Simulation summary

A surface Ga atom (bonded to 5 O; 4.1 Å below the adsorbate-free surface's top heavy atom) beside reacted GaMe3 (split into C2H6Ga (on O) and CH3 (on Ga)) on bare amorphous InGaZnO4 (coverage 0.86 per nm²) was studied in r2SCAN ΔSCF on r2SCAN+rVV10 geometries (remark: its lab check passed, but had no case like this; one small patch, and a learned potential made the glass; its calibration, in a metal, may not carry over; other products may be lower), where its core-level Ga 2p3/2 binding energy (from the vacuum level of the adsorbate-free surface, calibrated to one measured line) equals 1123.22 eV.
Within HSE06 on r2SCAN+rVV10 geometries, wurtzite GaN with La on 33.3% of the cation sites ((0001) film at -2% biaxial strain, one quasi-random Ga32La16N48 cell) (remark: this method missed its lab check) is found to have a calculated band gap (counting any defect levels) of 2.34 eV.
The band of the Ge-H stretch of GeH bonded to Ge and two Si (2 modes per cell) at the reacting site before the step H* + H* → H2(g) (at the two atoms of one dimer (Ge-H and Ge-H)) on otherwise pristine 2×1-reconstructed silicon (001) surface (supercell cross-section 2.4 nm²) was studied in r2SCAN+rVV10 (remark: not checked against measurements; this method's intensities are noisy on Si and Ge, and weak ones by twofold or more), where its infrared intensity (per cell, field normal to the surface) equals 43 km/mol.
GaCl → Ga + Cl (gas phase) was studied in r2SCAN-D4//ωB97X-D3(BJ) (remark: not checked against measurements), where its bond dissociation energy at 0 K equals 4.80 eV.
Interstitial Mo in alpha-Al2O3 in R-3c (with the pure elements as reservoirs) was studied in HSE (remark: a lower state may be missing; a hybrid suits this metal reservoir poorly; not checked against measurements), where its formation energy with Fermi level at valence band top (charge +2) equals 0.34 eV, its formation energy with Fermi level at valence band top (charge +1) equals 5.42 eV, its formation energy with Fermi level at valence band top (charge 0) equals 11.39 eV and its formation energy with Fermi level at valence band top (charge -2) equals 25.95 eV.
Within B3LYP-D4/C-PCM, the fourth transition state in the aqueous cleavage of the Si-N bond of Si(NH2)2F-NHSiH3 (a cluster model of silicon nitride) by HF (4 further explicit waters, etchant at 1 mol/L, associative path; at this point: H transfer) is found to have a Si-N distance (bond to the leaving group) of 1.910 Å and a magnitude of the imaginary frequency of 681 cm-1.
SiH2/W(110), clean surface (coverage 0.88 per nm², reacted: split into Si (on W) and 2 × H (on W), 2 Si-H bonds opened) was studied in rev-vdW-DF2 (remark: the same calculation in r2SCAN+rVV10 missed its lab check; other products may be lower), where its reactive adsorption energy from the gas (negative if exothermic) equals -5.05 eV.
A Cl interstitial defect in 2H-AlN (+1 charge state, 1 × 10²⁰ defects per cm³, excluding phonon scattering by free carriers) was studied in HSE06 (partly with r2SCAN force constants) + T-matrix and Boltzmann transport (remark: the same calculation in r2SCAN missed its lab check on dopants that give free carriers; the defect's scattering is probably a little low), where its lattice thermal conductivity at 300 K (perpendicular to c) equals 133 W/(m K) and its lattice thermal conductivity at 300 K (along c) equals 124 W/(m K).
Within BEEF-vdW on rescaled rev-vdW-DF2 geometries, substitutional Si at the Al site 2.2 Å below the Al/Ir-terminated IrAl(110) surface (remark: the same calculation in rev-vdW-DF2 missed its lab check on pure metals) is found to have a substitution energy (Si taken from solid Si, Al returned to solid Al) of 0.65 eV and a segregation energy (from the like site 4.4 Å deep, negative if this site is favored) of -0.34 eV.
C at the asymmetric 31° grain boundary (-5 -3 4)/(-3 2 1) in θ-CuAl2 (lowest-energy solute arrangement identified, 1.81 per nm²) was studied in r²SCAN, where its shortest C-Al distance equals 1.97 Å and its mean Voronoi volume of the C solute atoms equals 10.3 Å³.
Within r²SCAN, the complex formed by C on the Si site and C on the Si site in β-Si3N4 (charge -4, C1 but nearly Cs symmetry, local vibrational mode: the 4th highest of 5 found about its light atoms, mostly of atoms other than the defect's C and C, in a phonon gap) (remark: the structure may be metastable in r2SCAN; further local modes may be missing) is found to have a share of the mode's kinetic energy (on a nearby Si, the 2nd highest in share of 3 such) of 0.02 and a share of the mode's kinetic energy (on a nearby Si, the 3rd highest in share of 3 such) of 0.02.
Within ωB97M(2) with measured sublimation enthalpies, the reaction Rh(acac)3(g) + 57/2 O3(g) → Rh(s) + 9 CO2(g) + 6 CO(g) + 57/2 O2(g) + 21/2 H2O(g) (acac: acetylacetonate) (remark: the same calculation in ωB97M-V missed its lab check) is found to have a reaction enthalpy at 298 K of -110.07 eV.
Within r²SCAN, an In atom (with a share of the trapped electrons; neighbours O at 2.11, 2.17, 2.33, 2.37 and 2.44 Å; nearest metal Ga at 2.60 Å; 2.51 Å from the defect) at interstitial H (charge -1; as a hydroxyl; nearest metals In at 2.4 Å, In at 2.5 Å, In at 2.6 Å, Ga at 2.8 Å and In at 3.1 Å) in In-Ga-O in the amorphous phase (In:Ga at. ratio 2:1) (remark: a learned potential made the glass; the structure isn't a minimum in HSE06; it may ionize in a larger cell; metals trap two of the electrons, and in HSE06 such forms are almost never as stable as charge +1) is found to have a gain of s electrons in the atom's sphere (relative to the same atom without the defect) of 0.08.
The complex formed by an O interstitial and an O interstitial in alpha-quartz SiO2 (charge 0, spin 1, about C1 symmetry, nucleus: O with 2 Si at 1.62 Å, 2.78 Å from the atom with the most spin) was studied in HSE, where its principal ¹⁷O hyperfine value (smallest in size) equals -0.89 MHz, its principal ¹⁷O hyperfine value (middle in size) equals -1.01 MHz, its principal ¹⁷O hyperfine value (largest in size) equals -2.89 MHz and its core-polarization part of the isotropic ¹⁷O hyperfine coupling equals 0.25 MHz.
Within r2SCAN-D4//ωB97X-D3(BJ), the gas-phase dissociative ionization e⁻ + AlCl3(SMe2) → AlCl2(SMe2) + Cl⁺ + 2 e⁻ (remark: not checked against measurements) is found to have a thermochemical threshold energy at 0 K of 18.18 eV.
Within DFT-LDA, HfO2 (polar orthorhombic Pca2₁) doped with Cd on 6.25% of the cation sublattice and charge-balanced by vacancies on 3.12% of O sites (no applied stress, random alloy modelled by one Hf30Cd2O62 SQS, single-domain, axis convention: 1 the longest axis, 3 parallel to P on the fluorite-referenced branch) (remark: not checked against measurements) is found to have an elastic constant C44 of 83 GPa, an elastic constant C55 of 86 GPa and an elastic constant C66 of 119 GPa.